DFT results

Within LDA, Lu2Sc4WN8 (space group C2/m) is found to have a crystal density of 7.71 g cm⁻³ and a ΔE vs. competing phases of 77 meV per atom. Cu6Ni2Sm3KSi6As2 (space group P-4m2, no. 115) was studied in r2SCAN, where its crystal density equals 6.39 g cm⁻³, its ΔE vs. competing phases equals 71 meV per atom and its density of states at the Fermi level equals 0.35 per eV per atom. Within r2SCAN, SbO5As (space group P41212, no. 92) is found to have a crystal density of 4.52 g cm⁻³, a ΔE vs. competing phases of -71 meV per atom and a cohesive energy of 4.14 eV/atom. WScN3 (space group I4/m, no. 87) was studied in r2SCAN, where its crystal density equals 6.62 g cm⁻³, its ΔE vs. competing phases equals 127 meV per atom and its cohesive energy equals 6.29 eV/atom.